DFT results

According to r2SCAN, CuAuSe₃S [P2₁/m] has an E_f of -0.10 eV atom⁻¹. At the r2SCAN+rVV10 level, potassium calcium thorium sulfide (K₂CaThS₄) [P2/m] shows an E_f of -2.10 eV atom⁻¹. According to r2SCAN, lutetium nickel silicide (LuNiSi₂) [Cmcm] has an E_f of -0.81 eV atom⁻¹. According to r2SCAN, Hf₃PTe₃ [I4₁32] has an E_f of -1.09 eV atom⁻¹. At the r2SCAN level, cobalt beryllium silicide (Co₃Be₂Si) [P3̄m1] shows an E_f of -0.43 eV atom⁻¹. According to r2SCAN+U, FeHP2O7 [P21/c] has an E_f of -2.13 eV atom⁻¹. According to r2SCAN, actinium neptunium nitride (AcNpN₃) [R3̄c] has an E_f of -1.54 eV atom⁻¹. According to r2SCAN+rVV10, CH4I [Ama2] has an E_f of -0.16 eV atom⁻¹. According to r2SCAN+rVV10, C₂₀H₃₂Cl₂CuN₄O₁₂ [P1̄] has an E_f of -0.41 eV atom⁻¹. According to r2SCAN, intermetallic ScZr₂TiBi₂ [I4mm] has an E_f of -0.41 eV atom⁻¹. According to r2SCAN, intermetallic LaScMgZn [P4mm] has an E_f of -0.21 eV atom⁻¹. According to r2SCAN, intermetallic Fe₅Ir₆Ga [Cmmm] has an E_f of -0.25 eV atom⁻¹. According to r2SCAN, LuPdZn [P-62m] has an E_f of -0.75 eV atom⁻¹. At the r2SCAN+U+rVV10 level, ScInCrCl6 [C2] shows an E_f of -1.72 eV atom⁻¹. According to r2SCAN+rVV10, Cu₂CdI₂Br₂ [P2] has an E_f of -0.48 eV atom⁻¹. At the r2SCAN level, barium nickel silicide (Ba₈Ni₃Si₄₃) [R32] shows an E_f of -0.25 eV atom⁻¹. At the r2SCAN+rVV10 level, potassium sodium neptunium iodide (KNa₂NpI₆) [R3] shows an E_f of -1.46 eV atom⁻¹. At the r2SCAN+rVV10 level, (C₈H₁₂N₂)(C₂H₂O₄) [P1̄] shows an E_f of -0.38 eV atom⁻¹. According to r2SCAN, lanthanum nickel antimonide (La₃Ni₆Sb₅) [Pmmn] has an E_f of -0.71 eV atom⁻¹. According to r2SCAN+U, thallium indium molybdenum fluoride (Tl₂InMoF₆) [Pmmn] has an E_f of -2.26 eV atom⁻¹. At the r2SCAN+rVV10 level, ReH₇C₂O₅ [P1̄] shows an E_f of -0.81 eV atom⁻¹. According to r2SCAN, Ca2AuGe3 [Fddd] has an E_f of -0.67 eV atom⁻¹. According to r2SCAN, intermetallic NbVIrPt [Pmmm] has an E_f of -0.63 eV atom⁻¹. According to r2SCAN, palladium gold telluride (Pd₉AuTe₂) [P4/mmm] has an E_f of -0.17 eV atom⁻¹.